Calculated properties

molybdenite (molybdenum disulphide) (P63/mmc), substitutional oxygen impurity at the sulfur site by r²SCAN+rVV10 with HSE06 band edges => only stable charge state 0.00 e
hexagonal germania, substitutional carbon impurity at the germanium site by r²SCAN with HSE06 band edges (remark: a further charge may be stable) => only stable charge state 0.00 e